Ga4ScTi2 (space group I4/mmm), spin-restricted
functional: r2SCAN
elastic shear modulus: 70.4 GPa
Young's modulus E: 174 GPa